Compound	Space group	Method	Lattice constant a [Å]	Lattice constant b [Å]	Lattice constant c [Å]
monoclinic ordered ZnS₀.₁₂₅Se₀.₅Te₀.₃₇₅	Pm	r2SCAN	7.096	4.100	13.46